Formula & Space group & Case & Method & Result & measured \\
\hline
AlNTi₂ MAX phase & - & Heᵢ center & r2SCAN & interstitial helium binding energy -3.36 eV; relaxation volume Ω_rel of an interstitial helium atom 4.7 Å^3; change in total magnetic moment of the cell on adding one He atom 0.00 Bohr magnetons & - \\
CuTh₂ & I4/mcm & - & r2SCAN+rVV10 & theoretical energy gap 0.00 eV & band gap = 0 eV (a metal, no gap) \\
Bi₄CdTe₇ & P3̄m1 & - & HSE06+D3 & theoretical energy gap 0.58 eV & - \\
MgMn₄O₈ & P1̄ & - & HSE06 & magnetization M 0.00 μB per atom & - \\